We ran r2SCAN+rVV10 on InGa<sub>3</sub>Sb<sub>3</sub>As (P3m1, trigonal) and found that its formation energy from the elements is -0.24 eV per atom. When Sc<sub>2</sub>Be<sub>17</sub> (R-3m, rhombohedral) is calculated with r²SCAN, the formation energy from the elements is -0.19 eV per atom. When SrPd<sub>9</sub>Hg<sub>2</sub> (I4/mmm, tetragonal) is calculated with r²SCAN, the formation energy from the elements is -0.22 eV per atom. When GaNb<sub>4</sub>Se<sub>9</sub> (P3m1, trigonal) is calculated with r2SCAN+rVV10, the formation energy from the elements is -0.77 eV per atom. When Tl<sub>6</sub>W<sub>2</sub>TeO<sub>18</sub> (P4<sub>2</sub>/mnm, tetragonal) is calculated with r2SCAN+rVV10, the formation energy from the elements is -1.28 eV per atom. We ran r2SCAN0 on Rb<sub>2</sub>Ca<sub>3</sub>Bi<sub>2</sub>O<sub>9</sub> (R32, rhombohedral) and found that its formation energy from the elements is -1.96 eV per atom. We ran r2SCAN+rVV10 on Mg17Sb4Te11 (Imm2) and found that its formation energy from the elements is -0.82 eV per atom. When Cs2Ga(NH2)F4 (P21) is calculated with HSE06, the formation energy from the elements is -1.99 eV per atom. We ran HSE06+D3 on Hg2CdSe2S (Cmc21) and found that its formation energy from the elements is -0.41 eV per atom. We ran r2SCAN+rVV10 on SrPdSn<sub>2</sub>O<sub>6</sub> (Cmmm, orthorhombic) and found that its formation energy from the elements is -1.96 eV per atom. When Co3Zn2Ga3 (C2/m) is calculated with r2SCAN+rVV10, the formation energy from the elements is -0.06 eV per atom. When ScAl6BC6 (R-3m) is calculated with r²SCAN, the formation energy from the elements is -0.35 eV per atom. When Ga<sub>2</sub>TeSe (Pmma, orthorhombic) is calculated with HSE06+D3, the formation energy from the elements is -0.52 eV per atom. We ran r2SCAN+rVV10 on KPdVO4 (C2/m) and found that its formation energy from the elements is -1.93 eV per atom. When Mg<sub>5</sub>Tc<sub>2</sub>N<sub>8</sub> (Pc, monoclinic) is calculated with r²SCAN, the formation energy from the elements is -0.62 eV per atom. We ran r²SCAN on low cristobalite (silica) and found that its formation energy from the elements is -3.02 eV per atom. Experimentally, SiO2 (P41212) has a formation enthalpy of -908.35 kJ/mol (low cristobalite, 298.15 K). We ran r2SCAN+U+rVV10 on monoclinic MnC2O4·2H2O and found that its formation energy from the elements is -1.32 eV per atom. When Zn<sub>5</sub>In<sub>4</sub>As<sub>4</sub>Te<sub>5</sub> (Cmc2<sub>1</sub>, orthorhombic) is calculated with r2SCAN+rVV10, the formation energy from the elements is -0.45 eV per atom. When spinel sodium molybdate is calculated with r2SCAN+rVV10, the formation energy from the elements is -2.26 eV per atom. Experiment gives it a formation enthalpy of -364 kcal/mol (298 K). We ran r²SCAN on Ta<sub>6</sub>Ru<sub>6</sub>AsTe<sub>23</sub> (Cm, monoclinic) and found that its formation energy from the elements is -0.40 eV per atom. We ran r²SCAN on Ta<sub>4</sub>Hg<sub>2</sub>GaC<sub>2</sub> (P6<sub>3</sub>/mmc, hexagonal) and found that its formation energy from the elements is -0.41 eV per atom. We ran r2SCAN+rVV10 on K<sub>2</sub>MgSe<sub>2</sub> (Ibam, orthorhombic) and found that its formation energy from the elements is -1.46 eV per atom. We ran r²SCAN on Sc<sub>7</sub>Ge<sub>4</sub> (C2/m, monoclinic) and found that its formation energy from the elements is -0.78 eV per atom. We ran r2SCAN+rVV10 on CsNb<sub>8</sub>Si<sub>2</sub>Te<sub>8</sub> (P4/m, tetragonal) and found that its formation energy from the elements is -0.80 eV per atom. We ran r²SCAN on TcCu<sub>49</sub>Ge<sub>6</sub> (Pm, monoclinic) and found that its formation energy from the elements is 0.03 eV per atom. We ran r²SCAN on gadolinium thiophosphate (I4<sub>1</sub>/acd, tetragonal) and found that its formation energy from the elements is -1.22 eV per atom. We ran r2SCAN+rVV10 on Ba<sub>2</sub>BiRhO<sub>5</sub> (Ima2, orthorhombic) and found that its formation energy from the elements is -1.99 eV per atom. We ran r²SCAN on molybdenum digermanide (Pnma, orthorhombic) and found that its formation energy from the elements is -0.15 eV per atom. When Zr4Pt5Sn4 (P-43m) is calculated with r²SCAN, the formation energy from the elements is -0.98 eV per atom. When Bi<sub>2</sub>Ge<sub>2</sub>O<sub>7</sub> (Fd-3m, cubic) is calculated with r²SCAN, the formation energy from the elements is -1.53 eV per atom. We ran r2SCAN+rVV10 on Cd<sub>3</sub>Te<sub>2</sub>F<sub>2</sub> (P4<sub>2</sub>/nmc, tetragonal) and found that its formation energy from the elements is -1.28 eV per atom. When Hg<sub>2</sub>Ta<sub>2</sub>O<sub>7</sub> (Imma, orthorhombic) is calculated with HSE06, the formation energy from the elements is -1.96 eV per atom.